First-principles data

r2SCAN+rVV10 run on NO on GaN(0001) with 75% of top Ga sites capped by OH and 25% by H2O, molecularly adsorbed at 0.95 per nm² (remark: the slab has an unscreened polarization field; the surface is metastable, as it has a lower form) finished: distortion energy of the surface on adsorption = 0.01 eV, deformation energy of the adsorbate = 0.00 eV, interaction energy of the deformed adsorbate and surface = -0.23 eV, adsorption energy contribution from nonlocal vdW correlation = -0.09 eV, ΔZPE of adsorption = 0.03 eV, highest adsorbate harmonic frequency = 1934 cm⁻¹
r2SCAN+rVV10 run on bare alpha-quartz SiO2 (0001) with bridging-oxygen (siloxane) termination, reaction GaMe3 → GaMe2* + Me* (dissociative adsorption), 1.44 nm² surface cell (remark: another bond may react more easily; may be largely strain) finished: final-state Ga–O bond length (new bond) = 2.03 Å, final-state C–Si bond length (new bond) = 1.85 Å
hybrid DFT (HSE06) run on monoclinic hafnium oxide, vacancy-magnesium pair (Vac_O–Mg_Hf), 3-fold Hf-coordinated O site, mean distance 2.08 Å, total magnetic moment 0 μB for q = +2 and 1 μB for q = +1 (remark: one charge is never the lowest (negative U); the host also self-traps holes; such energies were too low in their lab check) finished: vertical photoionization energy for hole emission from charge state +2 = 5.21 eV
RPBE//rev-vdW-DF2 run on *MoO2Br2 + *SiH3 → *MoO2Br + *SiH3Br on Si-terminated Mo5Si3(110) (remark: a much lower path may exist; further bonds break past the saddle) finished: barrier height from the separately adsorbed reactants = 1.74 eV
HISS run on a Si vacancy with added 4 H near the interface of SiO2 on Si0.75Ge0.25(001) strained to Si, 3.5 Å into the Si0.75Ge0.25 from interface 1 (remark: one site in one model; a nearby site is lower; a lower state of another sort isn't counted; not checked against measurements) finished: binding energy of 4 H atoms with respect to free atoms, positive for bound, Fermi level at the Si0.75Ge0.25 conduction-band edge = 11.98 eV
PBEsol ΔSCF on r2SCAN+rVV10 geometries run on non-crystalline Ta2O5 carrying 4.7 OH per nm² of surface, surface O atom (bonded to Ta, and to Si of the adsorbate; accepting an H bond from O; 1.2 Å below the adsorbate-free surface's top heavy atom) beside reacted SiCl4 (split into Cl3Si (on O) and Cl (with no bond to the surface)), adsorbed at a surface density of 0.79 × 10¹⁴ per cm² (remark: its lab check passed, but had no case like this; one small patch, and a learned potential made the glass; the surface is metastable, as it has a lower form; other products may be lower) finished: BE(O 1s) relative to E_vac of the surface prior to adsorption (single-line experimental calibration) = 535.72 eV, XPS chemical shift of O 1s from the substrate component = 0.38 eV
HSE06 on r2SCAN geometries run on amorphous In-Ga oxide (In:Ga = 1:5), Ga atom (neighbours O at 1.79, 1.83, 1.85 and 1.90 Å; nearest metal Ga at 2.89 Å; 3.77 Å from the defect) at an O vacancy holding one H (charge 0; as H on metal; the missing O was bonded to 1 In and 2 Ga; nearest metals Ga at 1.7 Å, In at 1.9 Å, Ga at 2.3 Å, Ga at 3.3 Å and In at 3.4 Å) (remark: a learned potential made the glass; this form is never the stable one in HSE06) finished: s-projected atomic spin population (PAW sphere) = 0.004 electrons, on-site p spin magnetisation within the PAW radius = 0.004 electrons, d-projected spin population within the atomic PAW sphere = 0.001 electrons
rev-vdW-DF2 run on reaction Cu(dmap)* + H* → Cu* + Hdmap* on Al/Cu-terminated η2-CuAl(001) (axes b < c < a), Hdmap: 1-dimethylamino-2-propanol, dmap: 1-dimethylamino-2-propoxide (remark: the saddle is only one stage's, and another may be higher; DFT didn't follow the whole path) finished: stretched Cu-N bond length in the TS geometry (bond breaking) = 2.48 Å, dTS(O-H), forming bond = 0.99 Å, TS imaginary mode frequency with a frozen slab (absolute value) = 10 cm⁻¹, net Bader charge of the adsorbate at the transition state = -0.54 e, ZPE difference between transition state and initial state = 0.08 eV